## InGaZnO4 (P2/m, No. 10), Pt_{Ga}, ordered cations, spin moment of 0 μB in the +1 charge state and 1 μB in the 0 charge state
DD-r2SCAN results
remark: a lower electronic state was found; such values missed their lab check
luminescence band width at 0 K for capture of an electron by the defect with charge +1: 0.56 eV